Simulation summary

r²SCAN gives AmO7P2 (Pca21) a heat of formation of -2.58 eV per atom.
r²SCAN predicts that BaCuP (P63/mmc) has a heat of formation of -0.89 eV per atom.